Compound  System  Functional  Remark  Result
gas-phase reaction SnMe3(hfac) → SnMe3 + hfac  hfac: hexafluoroacetylacetonato  PBE0-D3(BJ)  not checked against measurements  bond dissociation energy at 298 K (as an enthalpy) 345.4 kJ mol⁻¹; reaction entropy at a temperature of 298 K and a pressure of 1 bar 194 J/(mol K)
gas-phase reaction As(iPr)Cl2 → AsCl2 + iPr  -  CCSD(T)//PBE0-D3(BJ)  -  bond dissociation energy at 298 K (as an enthalpy) 253.2 kJ mol⁻¹
the gas-phase reaction Fe(CO)4(NMe3) → Fe(CO)4 + NMe3  -  ωB97M(2)//PBE0-D3(BJ)  this method missed its lab check; far from the other functionals; a ground state's spin is unsure  bond dissociation energy at 298 K (as an enthalpy) 201.4 kJ mol⁻¹
gas-phase reaction TaCl4(hmds) → TaCl4 + hmds  hmds: bis(trimethylsilyl)amido  r2SCAN-D4//PBE0-D3(BJ)  not checked against measurements  bond dissociation energy at 298 K (as an enthalpy) 353.9 kJ mol⁻¹
the gas-phase reaction GaMe2(dmp) → GaMe2 + dmp  dmp: 3-dimethylaminopropyl  CCSD(T)//PBE0-D3(BJ)  not checked against measurements  bond dissociation energy at 298 K (as an enthalpy) 389.5 kJ mol⁻¹
gas-phase reaction B(SH)3 → B(SH)2 + SH  -  CCSD(T)//PBE0-D3(BJ)  not checked against measurements  bond dissociation energy at 298 K (as an enthalpy) 416.6 kJ mol⁻¹
gas-phase reaction Cr(C2H4)(CO)5 → Cr(C2H4)(CO)4 + CO  -  CCSD(T)//PBE0-D3(BJ)  the program warned about an electronic state  bond dissociation energy at 298 K (as an enthalpy) 142.1 kJ mol⁻¹
gas-phase reaction SiH3Me → SiH3 + Me  -  ωB97M(2)//PBE0-D3(BJ)  -  bond dissociation energy at 298 K (as an enthalpy) 376.8 kJ mol⁻¹